At the r2SCAN meta-GGA level, Cu2 Ni1 Sr1 [R-3m, #166] shows a formation energy of -0.03 eV/atom.
At the r²SCAN+rVV10 level, Au1 Cs1 Pa1 S3 [Cmcm, #63] shows a mean Bader charge (Cs) of 0.82 e, a mean Bader charge (Au) of -0.02 e, a mean Bader charge (Pa) of 2.20 e and a mean Bader charge (S) of -1.00 e.